Hg2CdZn3S6 (space group P1) was studied in HSE, where its B0 equals 66 GPa.
MnSi2 (space group I4/mmm) was studied in r²SCAN, where its B0 equals 204 GPa.
Y2GeAs (space group Cmcm) was studied in PET-OMAD-S (machine-learned potential), where its B0 equals 79 GPa.
Cu2NiCo2 (space group R-3m) was studied in EAM (force field), where its B0 equals 148 GPa.
Within r²SCAN, CuAgGa4As2Te4 (space group C222) is found to have a B0 of 57 GPa.
V6BC3 (space group C2/m) was studied in GGA-PBEsol, where its B0 equals 275 GPa.
Within MACE-MPA-0 (machine-learned potential), In5Cu3Ni2 (space group Cm) is found to have a B0 of 87 GPa.
Within GGA-PBEsol, AgHg2InS4 (space group Cm) is found to have a B0 of 57 GPa.
Within GGA-PBEsol, Cs2MgBr2Cl2 (space group I4/mmm) is found to have a B0 of 19 GPa.
Within r²SCAN, Al4IrCo3 (space group Pmmm) is found to have a B0 of 210 GPa.
Within PET-MAD-S 1.6 (machine-learned potential), Au2Sc2Ba2Te5Se (space group Pm) is found to have a B0 of 38 GPa.
Ga3In2P4As (space group Imm2) was studied in PET-OMAD-S (machine-learned potential), where its B0 equals 69 GPa.